First-principles data

[rev-vdW-DF2] reaction NH3* + F* → NH2* + HF* on Al-terminated Ni2Al3(10-11): N-H distance in the transition state (breaking bond) = 1.92 Å, H-F distance in the transition state (forming bond) = 0.97 Å, magnitude of the transition state's imaginary frequency (rigid slab) = 69 cm-1, net Bader charge on the adsorbate in the transition state = -0.98 e, zero-point correction to the forward barrier = -0.07 eV